We ran HSE06 on Lu3N2 [R-3m] and found that its formation energy per atom is -1.43 eV per atom.

We ran HSE06 on LiNbSe3 [R3c] and found that its formation energy per atom is -0.86 eV per atom.

We ran BLYP on RbIrSe2 [R-3m] (remark: without LO-TO splitting) and found that its highest-frequency Γ mode without LO–TO splitting is 192 cm^-1.

We ran HSE06 on Si2CN4 [Aea2] and found that its computed band-gap energy is 5.79 eV.

When Sc2In2AlN5 [R3m] is calculated with r2SCAN+D3(BJ)-ATM, the effective mass of electrons is 0.64 m₀.

We ran MACE-MPA-0 (machine-learned potential) on ZrTiAg [P4/nmm] (remark: without LO-TO splitting) and found that its highest-frequency Γ mode without LO–TO splitting is 267 cm^-1.

When Pd3CuNi2In6 [R-3] (keeping the Pd3CuAu2In6 lattice) is calculated with HSE06, the electronic DOS in a window of about ±0.4 eV centered on the Fermi energy is 0.358 states/eV per atom.

We ran MACE-MPA-0 (machine-learned potential) on LaAu2Zn2 [I4/mmm] (ε_[001] = +0.5%, uniaxial) and found that its lowest zone-centre optic mode frequency (negative when imaginary) is 50.50 cm^-1.

We ran r2SCAN on Al3GaSb2Bi2 [Fmm2] (remark: doubtful) and found that its effective mass of electrons is 0.11 m₀.

We ran HSE06 on SrO4 [C2/c] and found that its bulk modulus B0 is 63 GPa.

When In3GaSe4 [R3m] ((0001) in-plane biaxial strain of +3%) is calculated with rVV10, the lowest zone-centre optic mode frequency (negative when imaginary) is 20.09 cm^-1.

We ran DD-RSH-CAM on cubic perovskite barium titanate and found that its computed band-gap energy is 4.17 eV. Measurements on it find a band gap of 3.41 eV (thermal gap from high-temperature equilibrium conductivity (above 600 C), conductivity minimum vs PO2).

When WP2 [Cmc21] (+6.75% shear strain between [010] and [100]) is calculated with MACE-MPA-0 (machine-learned potential), the E_strained − E_unstrained is 22.91 meV/atom and the shearing stress (τ) is 7.439 GPa.

When Mg2Al3InO8 [Cm] is calculated with PBEsol, the effective mass of electrons is 0.39 m₀.

When In6WO12 [R-3] is calculated with HSE06, the computed minimum direct band gap is 3.729 eV.

When Cu2SiSe3 [Imm2] is calculated with LDA (remark: doubtful: it includes the strain energy of another functional's geometry), the formation energy per atom is -0.27 eV per atom.

We ran r2SCAN on KLaSrF6 [P3] (remark: doubtful) and found that its reciprocal of the direction-averaged inverse hole effective mass is 2.241 m₀, its polycrystalline shear modulus in the Voigt-Reuss-Hill approximation is 31.89 GPa, its aggregate Young's modulus Y (VRH) is 83.10 GPa, its elastic stiffness constant C11 is 109.5 GPa and its elastic stiffness constant C12 is 52.38 GPa.

We ran r2SCAN on HfSn2SiO8 [Cmm2] and found that its formation energy per atom is -2.56 eV per atom.

We ran PBEsol on fluorite-type SiO2 [Fm-3m] and found that its lowest zone-centre optic mode frequency (negative when imaginary) is 286.8 cm^-1.

We ran r2SCAN+rVV10 on GeSbSe3 [R-3] and found that its effective mass of electrons is 0.12 m₀.

We ran PET-MAD-S 1.6 (machine-learned potential) on Cd2PbSSeTe [I4mm] and found that its elastic stiffness constant C44 is 17.77 GPa, its Poisson's ratio (Voigt–Reuss–Hill average) is 0.297, its longitudinal sound velocity vl (polycrystalline) is 3.297 km/s, its transverse acoustic velocity vT in polycrystalline form is 1.770 km/s and its Debye characteristic temperature from elastic data is 198.2 K.

We ran PET-OMat-S (machine-learned potential) on BaSr2Mg [Fm-3m] (remark: without LO-TO splitting) and found that its highest-frequency Γ mode without LO–TO splitting is 121 cm^-1.

We ran r2SCAN on BaZn2As2 [P4/mmm] and found that its lowest zone-centre optic mode frequency (negative when imaginary) is 23.22 cm^-1.

When ScZr3C [Pm-3m] (on the lattice of ScZr3O) is calculated with PBEsol, the lowest zone-centre optic mode frequency (negative when imaginary) is 147.9 cm^-1.